| crystal | system | functional | absolute out-of-plane displacement from the sheet mid-plane [Å] | atoms-in-molecules (AIM) charge on V [e] | site-projected moment of V (Hirshfeld scheme) [μ_B] | total magnetization [μ_B] | distance of closest approach between V and C atoms [Å] | E_def(sheet) [eV] |
|---|---|---|---|---|---|---|---|---|
| one V atom on free-standing graphene with a four-atom hole (one C and its three neighbours) whose 6 rim atoms each carry one H | at the transition state for passing through | r²SCAN+rVV10 | 0.27 | 1.10 | 2.97 | 3 | 2.14 | 1.09 |